Calculated properties

triclinic CaLaRh2Sn4 in P-1
functional: N12
remark: doubtful: it includes the strain energy of another functional's geometry
mixing energy relative to CaRhSn2 and LaRhSn2 in the Cmcm structure: -1.795 meV/atom